At the r2SCAN+U shifted to the HSE06 gap level, Fe₂F₅·2H₂O in C2/c, No. 15 shows a long-wavelength refractive index of 1.57, an electronic part of the relative permittivity (εel) of 2.45, an index of refraction n for 589 nm light of 1.54, a birefringence Δn at long wavelengths of 0.050, a birefringence at a wavelength of 589 nm of 0.074 and an energy at which direct absorption first reaches 1 per micrometre of 1.45 eV.
At the r2SCAN+rVV10 shifted to the HSE06 gap level, barium strontium antimonide (Ba₂Sr₃Sb₄) in P2₁/c, No. 14 shows a long-wavelength refractive index of 3.13, an electronic part of the relative permittivity (εel) of 9.78, an index of refraction n for 589 nm light of 3.94, a birefringence Δn at long wavelengths of 0.167, a birefringence at a wavelength of 589 nm of 0.335 and an energy at which direct absorption first reaches 1 per micrometre of 0.96 eV.
According to r2SCAN+U shifted to the HSE06 gap, MgTiO(BO3) in Pmc21 has a long-wavelength refractive index of 1.83, an electronic part of the relative permittivity (εel) of 3.35, an index of refraction n for 589 nm light of 1.86, a birefringence Δn at long wavelengths of 0.047, a birefringence at a wavelength of 589 nm of 0.060 and an Abbe's number of 30.
According to r2SCAN shifted to the HSE06 gap, Ac₂SeO₆ in Fm-3m, No. 225 has a long-wavelength refractive index of 1.98, an electronic part of the relative permittivity (εel) of 3.92, an index of refraction n for 589 nm light of 2.01, an Abbe's number of 53, an energy at which direct absorption first reaches 1 per micrometre of 5.06 eV and a computed absorption onset relative to the band gap of 0.35 eV.